Simulation summary

AlB2 in P6/mmm, Sn substituting for Al, 1 in 8 by OFR2 => ΔE_sub 3.34 eV
SrCa7 in Fm-3m, Zr substituting for Sr, 1 in 4 by DFT-HSE06 => density of states within about 0.4 eV of the Fermi energy 0.984 states/eV per atom